First-principles data

Ga2Al3AsSb4 [Cm], (010) surface, 8.6 Å film / hybrid DFT (HSE06) / surface energy σ 0.59 J/m²
Sc3Pd2Cu [P-3m1], (10-10) surface, 11.9 Å film / DFT (PBEsol) / surface energy σ 1.52 J/m²
tetragonal Cd4MnS4Se [I-4] / MACE-MPA-0 (machine-learned potential) (remark: without LO-TO splitting) / highest-frequency Γ mode without LO–TO splitting 284 1/cm
orthorhombic KRbCdSiS4 [I222] / WC / calculated electronic band gap 2.90 eV
monoclinic Au3Sn2Sb2 [C2/m], Ag at the Au position (7-fold site), 1 in every 12 substituted / DFT (LDA) / DOS near EF (about ±0.4 eV) 0.430 states/eV per atom
rock-salt PbTe [Fm-3m], Nb at the Pb position, 1 in every 16 substituted / DFT (PBEsol) (remark: doubtful) / substitutional energy 2.08 eV
PuSb2 [Cmce], (110) surface, 8.6 Å film / DFT (r2SCAN) / calculated electronic band gap 0.00 eV
rhombohedral Mn3Ga4 [R-3m], neutral Ga vacancy (11-fold site), supercell size: 28 atoms / DFT (LDA) / DOS near EF (about ±0.4 eV) 0.597 states/eV per atom / spin polarisation of the electronic states near the Fermi level -38.68 % / total magnetic moment per cell 31.6 μ_B / max. atomic spin moment ms 3.127 μ_B